r2SCAN gives substitutional Ti on the B site at a perfect screw dislocation in cubic BN (No. 216) (b = 1/2⟨110⟩, u = ⟨110⟩, minimum-energy core found, linear defect density of one per 10.2 Å) (remark: not checked against measurements) an ε(+1/0) − E_VBM,bulk at the core of 2.55 eV, a (+1/0) transition level above the bulk valence band maximum for the defect in bulk material of 2.91 eV and a (0/-1) transition level above the bulk valence band maximum for the defect in bulk material of 4.84 eV.

r2SCAN gives P-site Si at the 30° Ga-core Shockley partial in cubic gallium phosphide (GaP) (No. 216) (Burgers vector 1/6⟨112⟩, line along ⟨110⟩, glide plane (111), core structure: glide set, with its core atoms paired along the line, one defect per 15.4 Å of line) (remark: not checked against measurements; includes the potential of a charged line, which depends on the cell) an ε(+1/-1) − E_VBM,bulk at the core of 0.72 eV.

r2SCAN predicts that As-site C at the 90° Al-core Shockley partial in cubic aluminum arsenide (AlAs) (No. 216) (Burgers vector 1/6⟨112⟩, line along ⟨110⟩, glide plane (111), core structure: glide set, with the double-period reconstruction, one defect per 16.1 Å of line) (remark: not checked against measurements; includes the potential of a charged line, which depends on the cell) has an ε(+1/0) − E_VBM,bulk at the core of 1.11 eV and an ε(0/-1) − E_VBM,bulk at the core of 1.25 eV.

r2SCAN predicts that S dopant on the Si lattice site at the Shockley partial with 90° between its line and Burgers vector in cubic Si (No. 227) (Burgers vector 1/6⟨112⟩, line along ⟨110⟩, glide plane (111), core structure: glide set, with the double-period reconstruction, one defect per 15.4 Å of line) (remark: not checked against measurements) has a (+2/+1) transition level above the bulk valence band maximum for the defect in bulk material of 0.23 eV and a (+1/0) transition level above the bulk valence band maximum for the defect in bulk material of 0.58 eV.

r2SCAN gives V substituting for Al at a c-type threading screw dislocation (TSD) in hexagonal aluminum nitride (AlN) (No. 186) (pure screw, b = [0001] along its own line, minimum-energy core found, single defect in a cell 10.0 Å long along the line) (remark: not checked against measurements) an ε(+2/+1) − E_VBM,bulk at the core of 1.61 eV, an ε(+1/0) − E_VBM,bulk at the core of 2.18 eV, an ε(0/-1) − E_VBM,bulk at the core of 2.49 eV, an ε(-1/-2) − E_VBM,bulk at the core of 3.22 eV, a (+2/+1) transition level above the bulk valence band maximum for the defect in bulk material of 1.16 eV and a (+1/0) transition level above the bulk valence band maximum for the defect in bulk material of 2.00 eV.

r2SCAN gives B_i at the 90° Shockley partial in cubic C (No. 227) (Burgers vector 1/6⟨112⟩, line along ⟨110⟩, glide plane (111), core structure: glide set, with the double-period reconstruction, one defect per 10.1 Å of line) (remark: not checked against measurements) an ε(+1/0) − E_VBM,bulk at the core of 0.56 eV, an ε(0/-2) − E_VBM,bulk at the core of 2.81 eV, a (+1/0) transition level above the bulk valence band maximum for the defect in bulk material of 0.69 eV and a (0/-1) transition level above the bulk valence band maximum for the defect in bulk material of 1.94 eV.

r2SCAN predicts that Zn-site Cu at the 30° S-core Shockley partial in cubic zinc sulfide (ZnS) (No. 216) (Burgers vector 1/6⟨112⟩, line along ⟨110⟩, glide plane (111), core structure: glide set, unreconstructed, one defect per 15.2 Å of line) (remark: not checked against measurements) has a (0/-1) transition level above the bulk valence band maximum for the defect in bulk material of 0.71 eV.

HSE06 on r2SCAN geometries predicts that Ni on In's site at the In core of the Lomer edge dislocation in InP (F-43m) (Burgers vector 1/2⟨110⟩, line along ⟨110⟩, glide plane (001), core structure: 5/7 ring, one defect per 16.7 Å of line) (remark: not checked against measurements; includes the potential of a charged line, which depends on the cell; the crystal between the cell's cores is strongly sheared) has an ε(+1/0) − E_VBM,bulk at the core of 0.78 eV.